Computed values

rev-vdW-DF2//r2SCAN+rVV10 gives the reaction 1/2 F2(g) → F(surface) on initially bare Ru(0001), after adsorbing 11.9 F per nm² (0.76 nm² cell) (remark: r2SCAN+rVV10 missed its lab check) an average reaction energy from zero to this coverage of -2.92 eV and a mean energy of reaction for raising the coverage from 7.9 per nm² to this value of -2.70 eV.

rev-vdW-DF2//r2SCAN+rVV10 predicts that the reaction OH(surface) + HCl(g) → Cl(surface) + H2O(g) on hydroxylated monoclinic HfO2(001), with 7.6 bridging OH per nm², after replacing 7.6 OH per nm² by Cl (1.05 nm² cell) (remark: not checked against measurements) has an average reaction energy from zero to this coverage of 0.15 eV and a mean energy of reaction for raising the coverage from 5.7 per nm² to this value of 0.39 eV.

r2SCAN+rVV10 gives the reaction F(g) → F(surface) on initially bare TiN(100), after adsorbing 2.8 F per nm² (0.71 nm² cell) (remark: not checked against measurements) an average reaction energy from zero to this coverage of -5.48 eV.

HSE06//r2SCAN+rVV10 gives the reaction Cl(g) → Cl(surface) on Cl-covered Si(100) at 13.5 Cl atoms/nm², starting from the clean p(2×2) buckled-dimer surface (1.18 nm² slab cell) (remark: r2SCAN+rVV10 missed its lab check on metals; a rebuilt layer, which a real surface needn't reach) an average reaction energy from zero to this coverage of -3.31 eV.

HSE06//r2SCAN+rVV10 predicts that the reaction 1/2 Br2(g) → Br(surface) on Br-covered Ge(100) at 6.3 Br atoms/nm², starting from the clean p(2×2) buckled-dimer surface (1.28 nm² slab cell) (remark: r2SCAN+rVV10 missed its lab check on metals) has an average reaction energy from zero to this coverage of -1.77 eV and a mean energy of reaction for raising the coverage from 4.7 per nm² to this value of -1.84 eV.

rev-vdW-DF2//r2SCAN+rVV10 gives the reaction O(surface) + Cl2(g) → 2 Cl(surface) + 1/2 O2(g) on initially bare α-quartz SiO2(0001), closed by siloxane bridges, after replacing 1.4 O per nm² by 2 Cl each (1.44 nm² cell) (remark: not checked against measurements; a rebuilt layer, which a real surface needn't reach) an average reaction energy from zero to this coverage of 0.84 eV.

r2SCAN+rVV10 gives the reaction 1/2 F2(g) → F(surface) on initially bare W(110), after adsorbing 4.7 F per nm² (0.85 nm² cell) (remark: this method missed its lab check) an average reaction energy from zero to this coverage of -4.19 eV and a mean energy of reaction for raising the coverage from 3.5 per nm² to this value of -4.18 eV.

RPBE//r2SCAN+rVV10 predicts that the reaction F(g) → F(surface) on (010) surface of NiSi (indexed in Pnma with b as the shortest axis), initially clean, following adsorption of 7.1 fluorine atoms per nm² (1.13 nm² slab cell) (remark: not checked against measurements; a rebuilt layer, which a real surface needn't reach; the starting surface has a lower form) has an average reaction energy from zero to this coverage of -4.80 eV.

HSE06//r2SCAN+rVV10 gives the reaction O(surface) + 2 HBr(g) → 2 Br(surface) + H2O(g) on previously bare (111) facet of bixbyite-phase In2O3 on which O atoms at an areal density of 1.7 nm⁻² have each been replaced with 2 Br (1.78 nm² slab cell) (remark: not checked against measurements) an average reaction energy from zero to this coverage of -3.04 eV and a mean energy of reaction for raising the coverage from 0.6 per nm² to this value of -2.91 eV.

rev-vdW-DF2//r2SCAN+rVV10 predicts that the reaction S(g) → S(surface) on bare Al(111) following sulfur adsorption, 4.8 × 10¹⁴ cm⁻² S added (0.83 nm² slab cell) (remark: r2SCAN+rVV10 missed its lab check) has an average reaction energy from zero to this coverage of -4.94 eV.

r2SCAN+rVV10 predicts that the reaction H(g) → H(surface) on bare Mo(110) following hydrogen adsorption, 1.2 × 10¹⁴ cm⁻² H added (0.84 nm² slab cell) (remark: this method missed its lab check) has an average reaction energy from zero to this coverage of -3.14 eV.

rev-vdW-DF2//r2SCAN+rVV10 gives the reaction HF(g) → HF(surface, split or whole) on GaN(0001) (0.75 ML OH and 0.25 ML H2O filling the Ga top sites) + 1.9 HF adsorbed per nm² (1.05 nm² slab cell) (remark: not checked against measurements; the polar slab has an unscreened field; the starting surface has a lower form) an average reaction energy from zero to this coverage of -1.07 eV and a mean energy of reaction for raising the coverage from 1.0 per nm² to this value of -0.97 eV.